compound  space group  case  functional  remark  result
wurtzite aluminium nitride  -  pair made of a N-site vacancy and Sc replacing Al (V(N)–Sc(Al)), charge -1, spin 1, about Cs symmetry, nucleus: Al with 3 N at 1.91 to 1.93 Å, 2.82 Å from the atom with the most spin  PBEsol on HSE06 geometries  -  quadrupole coupling constant C_Q(²⁷Al) 3.82 MHz; spin density integrated over the atom's Voronoi cell 0.235 electrons
NiCl2* decomposition to NiCl* + Cl* over Al/Ni-terminated NiAl(110) with 22.4 atoms/nm² of predeposited nickel  -  surface cell area 0.94 nm²  harmonic transition-state theory on rev-vdW-DF2  this method missed its lab check on clean surfaces' barriers; the saddle has no imaginary mode on a rigid slab; the surface itself rearranges; the program warned about an electronic state; the layer rearranges into a higher form than its reference, and a lower one may exist; the saddle is mainly another motion than the bond's breaking  log₁₀ of the surface reaction probability per collision from the gas phase at 300 °C 0.0
Mo5Si3 (pentamolybdenum trisilicide)  I4/mcm, #140  W5Si3 structure, sheared on the (110) plane in the [001] direction, all other stresses zero  r2SCAN  -  minimum eigenvalue of the acoustic tensor at 21% shear strain 15.6 GPa
HF-induced splitting of Ti(OH)3-OTi(OH)3 (TiO2 model cluster) at its Ti–O bond under aqueous conditions  -  2 added explicit waters, c(etchant) = 1 mol/L, via initial addition of the new group to the metal  r2SCAN-D4/SMD//B3LYP-D4  this method missed its lab check; the change with temperature is unreliable; the metal has fewer neighbors than in many solids, so may react far more easily than its film; the metal may hold too few waters; ωB97M-V's barriers on metals are below measured ones; forms with a further bridge, which can be much lower, were left out  log10 of the per-bond transition state theory rate in s⁻¹ at 80 °C in 1 M etchant 4.1
amorphous Si3N4 with 4.3 NH2 and 4.3 NH per nm²  -  C atom (bonded to 3 H and N; one of 8 alike) of intact adsorbed Ti(NMe2)4, coverage 0.86 per nm²  r2SCAN ΔSCF on r2SCAN+rVV10 geometries  not checked against measurements; one small patch, and a learned potential made the glass; the surface is metastable, as it has a lower form; partly dissociated, with a bond stretched by over 18%; a bond of the surface opens  C 1s core-level shift referenced to C with 3 H neighbours and one N neighbour in Ti(NMe2)4 vapour, averaged over 8 such atoms -0.82 eV; initial-state part of the C 1s shift (relative to C bonded to 3 H and N in gaseous Ti(NMe2)4, a mean over 8 such atoms) 0.19 eV; final-state (screening) part of the C 1s shift (relative to C bonded to 3 H and N in gaseous Ti(NMe2)4, a mean over 8 such atoms) -1.01 eV
gas-phase ligand-exchange reaction HfCl4 + GeH4 → HfHCl3 + GeH3Cl  -  -  PW6B95-D3(BJ)//ωB97X-D3(BJ)  not checked against measurements  Δ_rH(298 K) 133.2 kJ/mol
adsorbed Co(Me-amd) → adsorbed Co + adsorbed Me-amd on a mixed-terminated (Co/Si) CoSi2(110) slab  -  Me-amd: N,N'-dimethylacetamidinate  RPBE//rev-vdW-DF2  -  activation energy (E_a) relative to the adsorbed reactant state 0.59 eV
interstitial C near the interface of Al2O3 on 4H-SiC(0001)  -  0.6 Å into the amorphous Al2O3 from interface 2, the C face, (000-1), of 4H-SiC against Al2O3, bonded to 1 C + 1 O at charge +2, bonded to 1 Al + 1 C + 1 O at charge -4  HSE06  one site in one model; a metastable level; the glass itself may hold the carrier; includes a wider rearrangement of the stack; not converged with the cell's size; this method missed its lab check; includes rebonding  vertical (-2 → -3) level relative to the valence band maximum of 4H-SiC 3.99 eV; ionic relaxation energy in charge state -3 after a vertical transition from charge state -2 1.86 eV; configuration coordinate displacement ΔQ for the -2/-3 transition 15.0 amu^½ Å
zincblende aluminium arsenide  -  Sc replacing Al (Sc(Al)), net charge 0 e  r2SCAN  such values missed their lab check, which had only other elements; one k-point can split like atoms by about 0.3 eV  Al 2p ΔBE (initial state, defective minus perfect crystal, 11-atom average at 4.1 Å from the defect center) 0.01 eV
gas-phase oxidative addition Ir(EtCp) + SiHCl3 → IrH(SiCl3)(EtCp)  -  -  PW6B95-D3(BJ)//ωB97X-D3(BJ)  the same calculation in ωB97M-V missed its lab check on transition metals' reaction enthalpies; strong spin-orbit coupling is left out; an atom bridges the metal and another atom in the product  Δ_rH(298 K) -362.4 kJ/mol
clean Ge(100)-p(2×2) with buckled dimers  -  C atom (bonded to H and 2 C; one of 2 alike) of intact adsorbed thiophene, surface concentration Γ = 0.78 nm⁻²  r2SCAN on r2SCAN+rVV10 geometries  less sure, as electrons probably drifted into a level that the hole pulls down  Bader atomic charge q(C) in the core-hole final state, hole charge counted -1.25 e; increase in the adsorbate's Bader electron population with the core hole (an overestimate of the charge transfer) 0.44
adsorbed C monomer on clean TaN(100) (cubic, distorted)  -  -  rev-vdW-DF2  the adatom is metastable, as it's lower once it enters or rearranges the surface; a soft, vacancy-free slab, unlike the real crystal  shortest interatomic distance to N at the equilibrium adsorption site (lowest in energy) 1.38 Å; z_ad − z_top(clean) at the lowest-energy site 0.34 Å; Bader charge at the preferred adsorption site -0.68 e; absolute Hirshfeld spin moment of the adatom at its most stable site 0.00 Bohr magnetons
gas-phase dissociative electron attachment e⁻ + La(NH2)(NMe2)2 → La(NMe2)2⁻ + NH2  -  -  CCSD(T)//ωB97X-D3(BJ)  not checked against measurements  0 K thermochemical limit for the reaction 3.17 eV
WS2  -  recoiling S atom, 2H polytype, bonded to 3 W, 150-atom cell at 0 K, at r2SCAN+rVV10's lattice, kicked about 3° off [10-10], 65° from pointing at a bonded neighbour, on a line that passes 1.4 Å from the W atom 3.7 Å ahead, one trajectory after a recoil of 24.8 eV  PBEsol on r2SCAN geometries  not checked against measurements; may be off, as a trajectory didn't conserve energy well  maximum potential energy along the trajectory relative to the perfect crystal 18.70 eV
HfSiO4 (hafnium(IV) silicate)  I41/amd, #141  Cu replacing Hf (Cu(Hf)), charge 0, spin 3/2, about Cs symmetry, nucleus: O with 1 Si at 1.63 Å, 1 Cu at 1.99 Å and 1 Hf at 2.14 Å, 1.99 Å from the atom with the most spin, mean of 2 alike  r2SCAN on HSE06 geometries  a lower, rearranged state exists; the ground state is unsure; in a test radical the isotropic part was over 25% off the all-electron value  isotropic ¹⁷O hyperfine constant A_iso -21.7 MHz; anisotropic ¹⁷O hyperfine coupling constant b (A∥ = a + 2b) -13.1 MHz
As2Se3 (amorphous)  -  reaction Se-Se + HF → Se-F + H-Se of one molecule with one Se-Se bond, chosen typical bond 2.37 Å, attacked Se 1×Se + 1×As, leaving Se 1×Se + 1×As at 90° to the bond  transition-state theory on r2SCAN+rVV10  not checked against measurements; a learned potential made the glass; other bonds change too; no tunnelling or back reaction  base-10 logarithm of the ZPE-inclusive rate prefactor in s⁻¹ at 25 °C 13.7; decadic logarithm of the rate coefficient in s⁻¹ for a molecule in the site neighbouring the bond at 400 °C -1.9; log10 of the number of reactions per bond per second at 400 °C when equilibrated with the gas at 1 bar -6.3; base-10 logarithm of the ZPE-inclusive rate prefactor in s⁻¹ at 400 °C 12.7; decadic logarithm of the rate coefficient in s⁻¹ for a molecule in the site neighbouring the bond at 900 °C 4.0; log10 of the number of reactions per bond per second at 900 °C when equilibrated with the gas at 1 bar -1.1
θ-aluminum(III) oxide  C2/m, #12  pair made of a H interstitial defect and an Al-site vacancy (H(i)–V(Al)), charge +1, spin 3/2, on the Al site with 4 O at a mean 1.77 Å, about Cs symmetry, nucleus: Al with 6 O at 1.84 to 1.96 Å, part of the defect, 3.49 Å from the atom with the most spin  PBEsol on HSE06 geometries  the isotropic part lacks core polarization  isotropic hyperfine parameter a for ²⁷Al -13.6 MHz; ²⁷Al dipolar hyperfine coupling b (A_∥ = a_iso + 2b) 0.19 MHz
the gas-phase reaction [AlMe2I]2 → 2 AlMe2I  -  -  ωB97M-V//PBE0-D3(BJ)  -  reaction Gibbs free energy at 500 K and 1 bar 14 kJ/mol; reaction Gibbs free energy at 700 K and 1 bar -25 kJ/mol
gaseous Ru(MeCp)2  -  name: bis(methylcyclopentadienyl)ruthenium  G0W0@ωB97X-D3(BJ)//ωB97X-D3(BJ)  not checked against measurements  binding energy of occupied level 1, counted from the highest, with levels of like energy grouped 7.3 eV; binding energy of occupied level 2, counted from the highest, with levels of like energy grouped 8.2 eV; binding energy of occupied level 3, counted from the highest, with levels of like energy grouped 8.5 eV; binding energy of occupied level 4, counted from the highest, with levels of like energy grouped 9.9 eV; binding energy of occupied level 5, counted from the highest, with levels of like energy grouped 11.8 eV; binding energy of occupied level 6, counted from the highest, with levels of like energy grouped 12.3 eV
bare Cu(111)  -  O atom (bonded to C and Ge) of intact adsorbed Ge(OMe)4, coverage 1.14 per nm²  r2SCAN ΔSCF on r2SCAN+rVV10 geometries  its lab check passed, but had no case like this; at best metastable, as a reacted form is lower; the hole is probably overscreened in this small cell  O 1s binding energy (referenced to the Fermi level, calibrated to one measured line) 531.06 eV
H loss from cyclo[CCCHCHCHCH]* to the surface, giving cyclo[CCCCHCHCH]* + H*, on Rh(100)  -  -  harmonic transition-state theory on r2SCAN+rVV10//rev-vdW-DF2  the same calculation in rev-vdW-DF2 missed its lab check on barriers  200 °C forward rate constant, log10(k/s⁻¹) -2.1; 300 °C forward rate constant, log10(k/s⁻¹) 0.6; 400 °C forward rate constant, log10(k/s⁻¹) 2.6; log10 of the reverse rate coefficient in s⁻¹ per surface site at 300 °C, for unit coverages of the reacting species 9.0
h-boron nitride  -  pair made of antisite N on the B sublattice and C replacing B (N(B)–C(B)), at the measured lattice, charge 0, spin 1/2, about C1 symmetry, nucleus: N with 1 N at 1.40 Å and 2 B at 1.43 to 1.47 Å, 1.4 Å from the atom with the most spin  HSE06  -  a_iso(¹⁴N) -3.53 MHz; axial part b of the ¹⁴N hyperfine interaction (A∥ = a_iso + 2b) 2.60 MHz; ¹⁴N quadrupole coupling constant e²qQ/h 3.76 MHz; quadrupole asymmetry parameter 0.41; spin density integrated over the atom's Voronoi cell 0.043 electrons; site-projected net spin of s character (PAW sphere) -0.001 electrons
TiTaN2  I41/amd, #141  interstitial Sb diffusion, alloy with ordered site occupancies  PBEsol on r2SCAN geometries  not checked against measurements  migration energy along [100] 2.37 eV; activation energy for migration in three dimensions 2.37 eV; highest saddle-point energy along the Sb diffusion path relative to bulk Sb 15.25 eV; relative energy of the true interstitial configuration, referenced to the most stable configuration with the atom on a host site 1.65 eV; migration barrier for purely interstitial diffusion, without occupying a host lattice site 1.47 eV
the reaction Mo(C6H6)2* → Mo(cyclo[CCHCHCHCHCH])(C6H6)* + H* on Si-terminated tetragonal MoSi2(112) precovered with 19.4 Mo per nm²  -  1.65 nm² cell  rev-vdW-DF2  this method missed its lab check on clean surfaces' barriers; the barrier may be far too high, as the path may not begin at the reactant's lowest pose; the surface itself rearranges  E_a,app (from the gas-phase reactant) -4.98 eV
TiSi2 (titanium disilicide)  P6222, #180  C40 crystal, shear plane (11-21), shear direction [-12-1-3], cell otherwise free to relax  r2SCAN  -  min. optical phonon freq. (Γ point, 24.5% shear strain, imaginary if < 0) 2.65 THz
Zn-site W with added H close to the a-Al2O3/a-InGaZn4O7 interface  -  within non-crystalline InGaZn4O7, 2.7 Å from interface no. 1  r2SCAN  one site in one model; shallow levels aren't counted; includes a wider rearrangement of the stack  lowest-formation-energy charge state across the whole amorphous InGaZn4O7 band gap 5 e
SiHI2 adsorbate on the Si termination of NiSi2(111) with an existing CH2CHCH2 adlayer (5.2 CH2CHCH2 nm⁻²)  -  surface cell area 1.15 nm²  RPBE//rev-vdW-DF2  the same calculation in rev-vdW-DF2 missed its lab check on clean surfaces; the layer rearranges into a higher form than its reference, and a lower one may exist; the layer has a lower arrangement that the search missed; the search may have missed a lower arrangement of the layer  ΔE_form with HI, SiH4 and H2 gases as the energy reference 0.48 eV; adsorption energy difference from the bare surface (positive if weaker) 2.01 eV
crystalline silicon (Fd-3m) with 3.9×10²⁰ cm⁻³ of magnesium impurities occupying 0.781% of the lattice sites  -  periodic neutral impurities, r2SCAN lattice of the undoped host, spin-orbit coupling neglected  TASK on r2SCAN geometries  not checked against measurements; its carriers are neither clearly free nor bound  spin magnetic moment per dopant atom 1.93 Bohr magnetons; Mg magnetic moment 0.06 Bohr magnetons; spin moment on the atoms adjacent to Mg 0.40 Bohr magnetons
polar Pca2₁ HfO2 with cation-site fractions of 6.25% Al and 3.12% Mo  -  stress-free, single Hf29Al2MoO64 special quasirandom structure, collective polarization reversal through the nonpolar tetragonal intermediate  LDA  the same calculation in r2SCAN+rVV10 missed its lab check; the tetragonal structure is distorted; real films switch at far lower fields  intrinsic E_c from the steepest slope of the path (forward) 10.1 MV/cm; homogeneous-switching coercive field from the path's steepest slope, backward 13.5 MV/cm
single-layer WS2 stacked on polar single-layer Al2Se3 with the α-In2Se3 structure  -  (2×2)/(√3×√3)R30° supercell, polar layer strained to match, polarization pointing away from WS2 on its octahedral side  optB86b-vdW  not checked against measurements; sensitive to the choice of valence shells  interlayer binding energy 19.33 meV/Å^2; vertical separation between the closest atomic planes of neighboring layers 3.410 Å
GaN (P63mc) with Ca on 2.78% of the Ga sites (1.2×10²¹ cm⁻³)  -  periodic array of neutral dopants, at the undoped r2SCAN lattice, no spin-orbit coupling  TASK on r2SCAN geometries  not checked against measurements; its carriers are neither clearly free nor bound; the valence band edge is ill-defined  calculated center of gravity of the minority-spin in-gap impurity band relative to the valence-band maximum 0.18 eV; calculated lower edge of the minority-spin impurity band in the gap relative to the VBM 0.14 eV; calculated top of the minority-spin in-gap impurity band relative to the VBM 0.20 eV; in-gap impurity band (IB) occupancy for minority spin 10 %; weight of the minority-spin in-gap impurity states on the Ca site 7 %; total projected weight on Ca's neighbors of the in-gap impurity states in the minority spin channel 46 %
IrSi  Pnma  Pd migration by the vacancy mechanism, on Si's site, paired with a vacancy of Si, axes b < a < c  r2SCAN  not checked against measurements; an upper bound; activation energies built on it missed their lab check  migration energy along [010] 0.81 eV; upper limit on the migration energy for diffusion in all three dimensions 2.02 eV; E_saddle,max (solute hops) − E_min (solute–vacancy pair) 0.25 eV